DFT results

[HSE06 hybrid DFT] trigonal CsRbZn2P2 (#164): calculated smallest direct gap = 1.427 eV
[HSE06 hybrid DFT] orthorhombic CuBiSF2 (#63), point defect Cu_Bi^{0}, 30-atom supercell: calculated widest gap near the Fermi level = 1.675 eV, calculated gap between filled and empty levels = 1.055 eV
[HSE06 hybrid DFT] Ca4RhPd3 (P4/mmm), neutral Ca vacancy, 32-atom cell, from the pure elements (remark: doubtful: it includes the strain energy of another functional's geometry): formation energy = 2.78 eV
[r2SCAN meta-GGA] (11-20)-oriented trigonal Ni2AuInSb surface (#156), 4.2 Å slab: surface energy = 0.96 J/m2
[LDA+U] rhombohedral ScGa2CrO6 (#146): net magnetic moment = 0.30 μB/atom
[r2SCAN meta-GGA] tetragonal IrFe8 (#139) (remark: doubtful: it relaxed to a cell whose proportions differ from the given one's by over 8%): formation energy = 0.02 eV/atom
[GAM] trigonal K2PdNiH6 (#164) (remark: doubtful: it includes the strain energy of another functional's geometry): formation energy = -0.05 eV/atom
[r2SCAN+rVV10] monoclinic Sn3ZnO4 (#6): hole mass (harmonic mean over directions) = 0.527 m_e, shear modulus (Hill average) = 16.81 GPa, Young's modulus (Hill average) = 42.94 GPa, Poisson's ratio (Hill average) = 0.277